| compound | symmetry | case | functional | V/N [Å^3/atom] |
|---|---|---|---|---|
| MoTiGe₂Si₂ | F222 | - | PET-OMat-S (machine-learned potential) | 14.8 |
| SbGaAs₂ | R3m | - | rSCAN | 29.9 |
| gamma-Nb₄N₃ | I4/mmm | (001) biaxial strain, ε = -1.6% | PET-OMAD-S (machine-learned potential) | 11.4 |
| TiSiO₄ | F4̄3m | - | DFT (PBE) | 20.9 |